interstitial O near SiO$_2$ on the (0001)/(000-1) faces of 4H-SiC, model 3, 5.6 Å deep on the 4H-SiC side of interface 1, Si-face 4H-SiC(0001)/SiO$_2$, 1 C + 2 Si bonds at q = +2, 4 Si bonds at q = -2
functional: r2SCAN meta-GGA
remark: one site in one model; its depth differs with its charge; the same calculation in HSE06 missed its lab check
effective correlation energy U for defect charge q = +1: 0.50 eV